Simulation summary

r2SCAN shifted to the HSE06 gap+SOC predicts that As$_2$F$_{14}$H$_2$Pb (P$\bar{1}$) has a refractive index (589 nm, 9° from c) of 1.46, a refractive index at 589 nm in a direction 26° from the a axis of 1.47 and a n (λ = 589 nm, E at 43° to b) of 1.49.
r2SCAN shifted to the HSE06 gap predicts that α-lithium uranyl phosphate has a refractive index at 589 nm in a direction 37° from the a axis of 1.76, a n (λ = 589 nm, E at 33° to b) of 1.81 and a refractive index (589 nm, 51° from c) of 1.84.
r2SCAN+rVV10 shifted to the HSE06 gap predicts that NH4B6PO10(OH)4·H2O (P-1) has a refractive index at 589 nm in a direction 33° from the a axis of 1.46, a n (λ = 589 nm, E at 44° to b) of 1.54 and a refractive index (589 nm, 39° from c) of 1.55.
r2SCAN+rVV10 shifted to the HSE06 gap gives C$_{20}$H$_{16}$Br$_2$CuN$_8$O$_8$ (P$\bar{1}$) a n (λ = 589 nm, E at 40° to b) of 1.53, a refractive index at 589 nm in a direction 28° from the a axis of 1.88 and a refractive index (589 nm, 22° from c) of 2.08.